Simulation summary

crystal  symmetry  case  theory  remark  result
zinc-blende indium phosphide  -  Ptᵢ defect, in the lowest form on its migration path  DFT (PBEsol)  the same calculation in r2SCAN missed its lab check  relaxation volume (charge 0) 12.5 Å³
α-titanium  -  Nb_Ti–V_Ti complex, in the lowest form on its migration path  DFT (PBEsol)  a rival form or path lies close; this method missed its lab check  relaxation volume -5.7 Å³
diamond cubic silicon  Fd3̄m  Au_Si–In_Si complex, in its lowest form at each charge  DD-r2SCAN  the spin is unsure  relaxation volume (charge 0) 14.3 Å³; slope of the formation energy with tensile biaxial strain in the (001) plane (charge 0) -111 meV/%; slope of the formation energy with tensile strain under uniaxial stress along [110] (charge 0, minimum over orientations) -91 meV/%; slope of the formation energy with tensile strain under uniaxial stress along [110] (charge 0, maximum over orientations) -14 meV/%
beta-Ga2O3  C2/m  Be on Ga's site next to Ca on Ga's site, in its lowest form at each charge  HSE06 hybrid DFT  not checked against measurements  relaxation volume (charge 0) 7.6 Å³; slope of the formation energy with tensile biaxial strain in the (001) plane (charge 0) -175 meV/%; slope of the formation energy with tensile strain under uniaxial stress along [100] (charge 0) -77 meV/%
rock-salt tantalum carbide  -  Nb_Ta–V_Ta complex, in the lowest form on its migration path  r2SCAN meta-GGA  a rival form or path lies close; not checked against measurements  relaxation volume -2.0 Å³
rutile tin dioxide  -  Pdᵢ defect, in the lowest form on its migration path  r2SCAN meta-GGA  not checked against measurements  relaxation volume (charge +2, Fermi level at the valence band top) 13.1 Å³; relaxation volume (charge +2, Fermi level at the conduction band bottom) 30.2 Å³
cubic gallium phosphide  -  Hfᵢ defect, in the lowest form on its migration path  HSE06 hybrid DFT  not checked against measurements  relaxation volume (charge +4, Fermi level at the valence band top) 35.9 Å³; relaxation volume (charge +4, Fermi level at the conduction band bottom) 23.1 Å³
monoclinic HfO2  P21/c  Nb on Hf's site next to interstitial N, in its lowest form at each charge  HSE06 hybrid DFT  not checked against measurements  relaxation volume (charge 0) 3.3 Å³; slope of the formation energy with tensile biaxial strain in the (001) plane (charge 0) 77 meV/%; slope of the formation energy with tensile strain under uniaxial stress along [100] (charge 0) -13 meV/%
α-alumina  R3̄c  Hfᵢ defect, in the lowest form on its migration path  DFT (PBEsol)  not checked against measurements  relaxation volume (charge +2, Fermi level at the valence band top) 28.0 Å³; relaxation volume (charge +2, Fermi level at the conduction band bottom) 44.4 Å³
α-quartz germanium dioxide  -  Snᵢ defect, in the lowest form on its migration path  r2SCAN meta-GGA  not checked against measurements  relaxation volume (charge +2, Fermi level at the valence band top) 28.1 Å³; relaxation volume (charge +2, Fermi level at the conduction band bottom) 41.5 Å³
Nb  Im-3m  Y on Nb's site  DFT (PBEsol)  this method missed its lab check  relaxation volume 8.4 Å³
wurtzite GaN  P63mc  Mn on Ga's site next to interstitial H, in its lowest form at each charge  HSE06 hybrid DFT  the pair may not be bound; not checked against measurements  relaxation volume (charge +2, Fermi level at the valence band top) 7.6 Å³; relaxation volume (charge +2, Fermi level at the conduction band bottom) 19.8 Å³; slope of the formation energy with tensile biaxial strain in the (001) plane (charge +2, Fermi level at the valence band top) -116 meV/%; slope of the formation energy with tensile strain under uniaxial stress along [100] (charge +2, Fermi level at the valence band top) -39 meV/%
Si2N2O  Cmc21  Al on Si's site next to a vacancy of N, in its lowest form at each charge  r2SCAN meta-GGA  not checked against measurements  relaxation volume (charge -1, Fermi level at the valence band top) 5.9 Å³; relaxation volume (charge -1, Fermi level at the conduction band bottom) -4.8 Å³
NbB₂ (niobium diboride)  P6/mmm  O at a vacancy trap on the B sublattice, O next to 1 B  r2SCAN meta-GGA  the real crystal is probably full of vacancies, unlike this ideal one; rough, from a coarse k-mesh  relaxation volume 6.0 Å³
zinc-blende ZnTe  -  Ni_Zn defect, in its lowest form at each charge  HSE06 hybrid DFT  not checked against measurements  relaxation volume (charge 0) -3.6 Å³; slope of the formation energy with tensile biaxial strain in the (001) plane (charge 0) 10 meV/%; slope of the formation energy with tensile strain under uniaxial stress along [110] (charge 0, minimum over orientations) -4 meV/%; slope of the formation energy with tensile strain under uniaxial stress along [110] (charge 0, maximum over orientations) 14 meV/%
C (carbon)  Fd3̄m  As_C–Be_C complex, in its lowest form at each charge  DD-r2SCAN  -  relaxation volume (charge -1, Fermi level at the valence band top) 13.9 Å³; relaxation volume (charge -1, Fermi level at the conduction band bottom) 13.0 Å³; slope of the formation energy with tensile biaxial strain in the (001) plane (charge -1, Fermi level at the valence band top) -726 meV/%; slope of the formation energy with tensile strain under uniaxial stress along [110] (charge -1, Fermi level at the valence band top, minimum over orientations) -379 meV/%; slope of the formation energy with tensile strain under uniaxial stress along [110] (charge -1, Fermi level at the valence band top, maximum over orientations) -339 meV/%
monoclinic zirconia  P2₁/c  C_O–Cl_O complex, in its lowest form at each charge  DD-r2SCAN  not checked against measurements  relaxation volume (charge +3, Fermi level at the valence band top) 7.0 Å³; relaxation volume (charge +3, Fermi level at the conduction band bottom) 7.9 Å³; slope of the formation energy with tensile biaxial strain in the (001) plane (charge +3, Fermi level at the valence band top) -28 meV/%; slope of the formation energy with tensile strain under uniaxial stress along [100] (charge +3, Fermi level at the valence band top) 41 meV/%
4H-silicon carbide  P6₃mc  B substituting for C complexed with vanadium substituting for Si, in its lowest form at each charge  HSE06 hybrid DFT  not checked against measurements  relaxation volume (charge -1, Fermi level at the valence band top) 8.3 Å³; relaxation volume (charge -1, Fermi level at the conduction band bottom) 7.9 Å³; slope of the formation energy with tensile biaxial strain in the (001) plane (charge -1, Fermi level at the valence band top) -265 meV/%; slope of the formation energy with tensile strain under uniaxial stress along [100] (charge -1, Fermi level at the valence band top, minimum over orientations) -110 meV/%; slope of the formation energy with tensile strain under uniaxial stress along [100] (charge -1, Fermi level at the valence band top, maximum over orientations) -95 meV/%
NiSi  Pnma  interstitial P, another low site, P takes a site of Si and pushes that atom out, P next to 5 Ni and 2 Si, one Si atom moved from its own site to a site of Ni, host Ni displaced off the lattice sites, 0.29 Å from the nearest ideal Si site  r2SCAN meta-GGA  rough, from a coarse k-mesh  relaxation volume 18.2 Å³
rhombohedral lanthanum aluminate  -  S_O–V_O complex, in the lowest form on its migration path  r2SCAN meta-GGA  rough, as the host's stress is far from linear; a rival form or path lies close; not checked against measurements  relaxation volume (charge +2, Fermi level at the valence band top) 16.6 Å³; relaxation volume (charge +2, Fermi level at the conduction band bottom) 14.7 Å³
cubic scandium oxide  -  Alᵢ defect, in the lowest form on its migration path  DFT (PBEsol)  a rival form or path lies close; not checked against measurements  relaxation volume (charge +3, Fermi level at the valence band top) 16.0 Å³; relaxation volume (charge +3, Fermi level at the conduction band bottom) 18.9 Å³
ZrSiO4  I41/amd  Al on Si's site next to a vacancy of O, in its lowest form at each charge  DD-r2SCAN  not checked against measurements  relaxation volume (charge 0) 1.6 Å³
low quartz (silica)  -  V_Si–Hᵢ complex, in its lowest form at each charge  r2SCAN meta-GGA  depends on the cell's size; not checked against measurements  relaxation volume (charge 0) 1.4 Å³
HfZrO₄ (HZO)  Pc  Y_Zr–V_O complex, an ordered alloy, in its lowest form at each charge  DD-r2SCAN  not checked against measurements  relaxation volume (charge +2, Fermi level at the valence band top) 5.3 Å³; relaxation volume (charge +2, Fermi level at the conduction band bottom) 9.6 Å³
zinc-blende gallium arsenide  F4̄3m  Te_As–V_As complex, in the lowest form on its migration path  r2SCAN meta-GGA  a rival form or path lies close; this method missed its lab check  relaxation volume (charge -2, Fermi level at the valence band top) 0.7 Å³; relaxation volume (charge -2, Fermi level at the conduction band bottom) -34.8 Å³
2H-aluminum nitride  -  S_N–V_Al complex, in its lowest form at each charge  HSE06 hybrid DFT  not checked against measurements  relaxation volume (charge -1, Fermi level at the valence band top) 11.1 Å³; relaxation volume (charge -1, Fermi level at the conduction band bottom) 4.1 Å³; slope of the formation energy with tensile biaxial strain in the (001) plane (charge -1, Fermi level at the valence band top) -309 meV/%; slope of the formation energy with tensile strain under uniaxial stress along [100] (charge -1, Fermi level at the valence band top, minimum over orientations) -125 meV/%; slope of the formation energy with tensile strain under uniaxial stress along [100] (charge -1, Fermi level at the valence band top, maximum over orientations) -82 meV/%
wurtzite zinc oxide  -  N_O–Si_Zn complex, in its lowest form at each charge  DD-r2SCAN  not checked against measurements  relaxation volume (charge +1, Fermi level at the valence band top) -3.3 Å³; relaxation volume (charge +1, Fermi level at the conduction band bottom) -0.8 Å³; slope of the formation energy with tensile biaxial strain in the (001) plane (charge +1, Fermi level at the valence band top) 26 meV/%; slope of the formation energy with tensile strain under uniaxial stress along [100] (charge +1, Fermi level at the valence band top, minimum over orientations) 7 meV/%; slope of the formation energy with tensile strain under uniaxial stress along [100] (charge +1, Fermi level at the valence band top, maximum over orientations) 7 meV/%
bixbyite indium oxide  -  Ti_In–Zn_In complex, in its lowest form at each charge  HSE06 hybrid DFT  not checked against measurements  relaxation volume (charge 0) -10.0 Å³; slope of the formation energy with tensile biaxial strain in the (001) plane (charge 0, minimum over orientations) 94 meV/%; slope of the formation energy with tensile biaxial strain in the (001) plane (charge 0, maximum over orientations) 119 meV/%; slope of the formation energy with tensile strain under uniaxial stress along [110] (charge 0, minimum over orientations) 14 meV/%; slope of the formation energy with tensile strain under uniaxial stress along [110] (charge 0, maximum over orientations) 66 meV/%
CuAu-type InGaAs₂  -  Heᵢ defect, an ordered alloy, in the lowest form on its migration path  HSE06 hybrid DFT  a rival form or path lies close; not checked against measurements  relaxation volume (charge 0) 4.1 Å³
cubic boron arsenide  F4̄3m  Ni_B defect, in its lowest form at each charge  r2SCAN meta-GGA  not checked against measurements  relaxation volume (charge -2, Fermi level at the valence band top) 9.8 Å³; relaxation volume (charge -2, Fermi level at the conduction band bottom) 12.0 Å³; slope of the formation energy with tensile biaxial strain in the (001) plane (charge -2, Fermi level at the valence band top) -132 meV/%; slope of the formation energy with tensile strain under uniaxial stress along [110] (charge -2, Fermi level at the valence band top, minimum over orientations) -91 meV/%; slope of the formation energy with tensile strain under uniaxial stress along [110] (charge -2, Fermi level at the valence band top, maximum over orientations) -39 meV/%
Hf (hafnium)  P6₃/mmc  Clᵢ migration, at the highest saddle for diffusion in three dimensions, Cl next to 6 Hf  r2SCAN meta-GGA  rough, from a coarse k-mesh  relaxation volume 20.2 Å³
CaF₂ (calcium fluoride)  Fm3̄m  La_Ca–La_Ca complex, in its lowest form at each charge  HSE06 hybrid DFT  the spin is unsure; not checked against measurements  relaxation volume (charge 0) 23.4 Å³